Q: What does HSE06 hybrid DFT give for Ba4Ta2O9 in P63/m?
A: The lattice thermal conductivity in its best direction at 300 K by the Boltzmann equation in HSE06 is 1.06 W/(m K).

Q: What does HSE06 hybrid DFT give for Zr2O(AsO4)2 in C2/m?
A: The lattice thermal conductivity in its best direction at 300 K by the Boltzmann equation in HSE06 is 6.90 W/(m K).

Task: estimate the HSE06 hybrid DFT result for β-LaSc3(BO3)4 in R32.
Answer: lattice thermal conductivity in its best direction at 300 K by the Boltzmann equation in HSE06 3.41 W/(m K) and rise in the lattice thermal conductivity in HSE06 at 300 K with one isotope of each element 1.48 %

Task: estimate the HSE06 hybrid DFT result for MgZn2BeO4 in I-42m.
Answer: lattice thermal conductivity in its best direction at 300 K by the Boltzmann equation in HSE06 31.28 W/(m K)